DFT results

- tetragonal Y2Mg2Ru in I4/mmm, wavelength: 633, thickness: 10: r²SCAN, for the best-conducting or the mean polarisation lowest plasmon energy (best-conducting or mean polarization) 11.89 eV
- BaCaLu2F10 in I4/mmm: HSE06 theoretical energy band gap 9.05 eV
- monoclinic ordered GeI0.5Cl1.5 in Pm: r2SCAN formation enthalpy -0.74 eV atom⁻¹
- monoclinic Na3Sm2(BO3)3 in Cm: r2SCAN (remark: 4f moments left out) magnetic moment per atom 0.00 Bohr magnetons per atom
- monoclinic CaRhH7 in Cm, gap: HSE06: the Bethe-Salpeter equation (on r²SCAN's bands, from HSE06's gap) excitation energy of the lowest bright exciton (using the HSE06 band gap) 3.28 eV
- Rb2Ge2O5 in R32, gap: G0W0: the Bethe-Salpeter equation (on r²SCAN's bands, from G0W0's gap) theoretical energy of the lowest optically active exciton (with Eg from G0W0) 5.20 eV
- trigonal BiSb2 in P-3m1: r²SCAN+rVV10, for the best-conducting or the mean polarisation lowest plasmon energy (best-conducting or mean polarization) 15.10 eV
- Cs2ZrSnTe4 in Ama2: r²SCAN+rVV10 magnetic moment per atom 0.00 Bohr magnetons per atom